Computed values

## SnPb₂Y₂ (#123)
DFT (r2SCAN) results
formation energy: -0.47 eV atom⁻¹

## K₂SbTe₃ (#129), species: O2
r2SCAN+rVV10 results
energy liberated on incorporation of O₂: 4.67 eV per molecule
O₂ uptake by weight in the first reaction step: 2.1 %

## rocksalt LuSe
phonons alone in PBEsol, at 300 K results
electronic mean free path ℓ at T = 300 K: 3.1 nm

## WKO₂N (#15)
hybrid DFT (HSE06) results
computed minimum vertical gap between the valence and conduction bands: 4.33 eV

## CaSc2O4 (Fd-3m)
hybrid DFT (HSE06) results
computed minimum vertical gap between the valence and conduction bands: 5.81 eV
density: 3.46 g/cm3
measured: CaSc2O4 (Pnma): density 3.89 g/cm³

## TcRh2 (Cmcm)
DFT-PBEsol results
formation energy: -0.18 eV atom⁻¹

## Zr₂NS (#194)
DFT (r2SCAN) results
formation energy: -1.83 eV atom⁻¹

## InAg₂Mg (#225)
DFT (r2SCAN) results
net spin moment: 0.00 μB per atom

## RaSrPt2 (P-6m2)
DFT (r2SCAN) results
formation energy: -0.80 eV atom⁻¹

## RhSrP (#194)
DFT (r2SCAN) results
density: 5.73 g/cm3
decomposition energy ΔE_d (compound minus competing phases): 118 meV/atom
cohesion energy: 4.57 eV atom⁻¹
DOS at E_F: 0.91 per eV per atom

## CuMnLi₃As₂ (#186)
hybrid DFT (HSE06) results
computed energy band gap: 0.92 eV

## In₂MgF₄ (#139)
DFT (r2SCAN) results
density: 4.74 g/cm3
decomposition energy ΔE_d (compound minus competing phases): 115 meV/atom
cohesion energy: 4.03 eV atom⁻¹

## CdS₂C₂N₂ (#58)
DFT (r2SCAN) results
atomic volume: 20.9 Å3/atom

## Ga₂Ir (#63)
DFT (r2SCAN) results
formation energy: -0.50 eV atom⁻¹

## ordered CsBr₁.₅Cl₁.₅ (#160)
r2SCAN+rVV10 results
density: 3.86 g/cm3
decomposition energy ΔE_d (compound minus competing phases): 8 meV/atom
cohesion energy: 2.52 eV atom⁻¹

## cubic AgCs₂SbCl₆
DD-RSH-CAM with spin-orbit coupling results
offset of the lowest direct gap above the band gap calculated with DD-RSH-CAM: 1.06 eV